DFT results

With scalar-relativistic MP2, we obtain for an isolated pair of neutral Ga and Pd atoms (lowest electronic state found, spin-unrestricted) (remark: unlike r2SCAN's) a twice the total spin projection (2S_z) at 1 Å of 1.
With scalar-relativistic r2SCAN, we obtain for an isolated pair of neutral P and Zr atoms (lowest electronic state found, spin-unrestricted) a twice the total spin projection (2S_z) at 0.2 Å of 1, a twice the total spin projection (2S_z) at 0.25 Å of 1, a twice the total spin projection (2S_z) at 0.3 Å of 1, a twice the total spin projection (2S_z) at 0.35 Å of 1, a twice the total spin projection (2S_z) at 0.4 Å of 1 and a twice the total spin projection (2S_z) at 0.45 Å of 1.
With scalar-relativistic r2SCAN, we obtain for a single gas-phase pair of neutral Tl and Pb atoms (lowest electronic state found, spin-unrestricted) a twice the total spin projection (2S_z) at 1.6 Å of 1, a twice the total spin projection (2S_z) at 1.8 Å of 1, a twice the total spin projection (2S_z) at 2 Å of 1, a twice the total spin projection (2S_z) at 2.2 Å of 3, a twice the total spin projection (2S_z) at 2.4 Å of 3 and a twice the total spin projection (2S_z) at 2.6 Å of 3.
With scalar-relativistic Hartree-Fock, we obtain for a single gas-phase pair of neutral Zn and Ga atoms (lowest electronic state found, spin-unrestricted) (remark: unlike r2SCAN's) a twice the total spin projection (2S_z) at 1.5 Å of 3, a twice the total spin projection (2S_z) at 1.6 Å of 3 and a twice the total spin projection (2S_z) at 1.8 Å of 3.